DFT results

[evGW@r2SCAN] monoclinic Ba1 Cl5 La1 in #15: computed smallest direct gap = 7.691 eV
[LDA] trigonal Ag1 In1 Mg1 Sn1 in #156: density of states within about 0.2 eV of the Fermi level = 0.302 states/eV per atom, mean Fermi velocity = 9.346 10⁵ m/s
[r²SCAN] orthorhombic C1 Hf1 La1 in #59: density of states within about 0.2 eV of the Fermi level = 0.864 states/eV per atom, Drude plasma energy (mean over directions) = 3.124 eV, resistivity times mean free path, ρλ (mean over directions) = 16.27 10⁻¹⁶ Ω m²
[HSE06] cubic Ba2BiTaO6 in #225: lowest optical phonon at the zone centre (negative if imaginary) = -130.2 cm⁻¹
[PBEsol] trigonal Hg2 Mg2 S1 Se3 in #156: hole mass (harmonic mean over directions) = 0.188 m_e
[MACE-MPA-0+D3(BJ) (machine-learned potential)] La2InSbTe6 in Cm: lowest optical phonon at the zone centre (negative if imaginary) = 14.90 cm⁻¹
[r²SCAN] orthorhombic Cu2 In1 Pd4 Sn1 in #65: formation energy = -0.42 eV/atom
[PBEsol] rhombohedral Al2 As7 Ga2 In3 in #160: bulk modulus = 63 GPa
[r2SCAN+D3(BJ)] Be2ZnCdSe4 in Pc: mean electronic relative permittivity = 6.025, long-wavelength refractive index (mean over directions) = 2.454
[PBEsol] CdZr3N in Pmmm: density of states within about 0.2 eV of the Fermi level = 0.650 states/eV per atom, shear modulus (Hill average) = 48.58 GPa, Young's modulus (Hill average) = 128.6 GPa, Drude plasma energy (mean over directions) = 3.458 eV, resistivity times mean free path, ρλ (mean over directions) = 16.33 10⁻¹⁶ Ω m², Poisson's ratio (Hill average) = 0.323
[PBEsol+D3(BJ)] trigonal Ge1 In1 S1 Sb1 in #156: mean electron effective mass = 0.25 m_e
[AM05] orthorhombic Pt1 Si2 Ti2 in #71: volume = 14.7 Å³/atom